Q: What does rev-vdW-DF2 give for solid C5H10Ge (SMILES C#[C][Ge]([CH3])([CH3])[CH3]) (molecular crystal, space group P21, 6 formula units per primitive cell, hypothetical packing copied from the Si analogue)?
A: The mean Ge-C bond length is 1.952 Å, the shortest intermolecular C-H contact is 2.64 Å, the shortest intermolecular H-H contact is 2.28 Å and the shortest intermolecular C-C contact is 3.58 Å.